Simulation summary

We ran HSE06 ΔSCF on r2SCAN geometries on an In atom (with a share of the trapped electrons; neighbours O at 2.13, 2.18, 2.19, 2.28 and 2.36 Å; nearest metal In at 2.92 Å; 2.16 Å from the defect) at an O vacancy (charge 0; the missing O was bonded to 4 In; nearest metals In at 1.9 Å, In at 2.2 Å, In at 2.3 Å, In at 2.7 Å and In at 3.9 Å) in In-Ga-Zn oxide (amorphous, 4:1:1 metal atomic ratio) (remark: not checked against measurements; a learned potential made the glass) and found that its ΔE_B(In 3d) with respect to the pristine-film In average is -0.27 eV.